Q: What does r2SCAN+rVV10 give for monoclinic Ce2K3S6Ti (C2/m)?
A: The formation energy from the elements is -1.92 eV per atom.

Q: What does r2SCAN+rVV10 give for monoclinic C4H10N4O2 (P21/c)?
A: The formation energy from the elements is -0.24 eV per atom.

Q: What does r²SCAN give for tetragonal CoPdZr4 (P4/mcc)?
A: The formation energy from the elements is -0.33 eV per atom.

Q: What does r2SCAN+rVV10 give for Na4BiSb3Te8 (R-3m)?
A: The formation energy from the elements is -0.56 eV per atom.

Task: estimate the r²SCAN result for orthorhombic Co14NiPt (Amm2).
Answer: formation energy from the elements 0.00 eV per atom

Task: estimate the r2SCAN+U result for tetragonal CaMg14O16Ti (P4/mmm).
Answer: formation energy from the elements -2.98 eV per atom

Task: estimate the r2SCAN+U+rVV10 result for monoclinic Br4PbV (C2/m).
Answer: formation energy from the elements -1.08 eV per atom

Task: estimate the r²SCAN result for tetragonal Fe4Pd15V (P4/mmm).
Answer: formation energy from the elements -0.18 eV per atom